When an O atom (bonded to 2 In and 2 Ga; 2.45 Å from the defect) at interstitial H (charge -1; as H on metal; nearest metals In at 1.8 Å, In at 1.8 Å, Ga at 2.7 Å, Ga at 3.1 Å and In at 3.2 Å) in amorphous form of InGaZnO₄ is calculated with LAK on r2SCAN geometries (remark: such values missed their lab check; a learned potential made the glass; usually not the lowest form at this charge), the ¹⁷O quadrupolar coupling constant C_Q is 1.90 MHz.